First-principles data

[MoO2(C6H4O2)2]²⁻ in aqueous solution (distorted octahedral, singlet, ligand bound by 4 phenolic O; ligand, in any protonation state: catecholate) was studied in ωB97M-V/SMD//B3LYP-D4 with no outer waters, where its Mo partial atomic charge (IAO) equals 1.83 e, its mean intrinsic atomic orbital charge per catecholate ligand equals -1.21 e and its IAO charge q(O_oxo), mean per ligand equals -0.70 e. Within ωB97M-V/SMD//B3LYP-D4 with no outer waters, aqueous [MoO2(C3H2O4)(C3H3O4)(OH)]²⁻ (distorted octahedral, singlet, ligand bound by 3 carboxyl O, protonated at carboxyl O; ligand, in any protonation state: malonate) is found to have a Mo partial atomic charge (IAO) of 1.85 e, a sum of IAO partial charges over the atoms of the C3H3O4 ligand of -0.75 e, a sum of IAO partial charges over the atoms of the C3H2O4 ligand of -1.39 e, an IAO charge q(O_oxo), mean per ligand of -0.64 e, a q_IAO(OH ligand) of -0.44 e and an IAO charge on the most positive H of 0.395 e.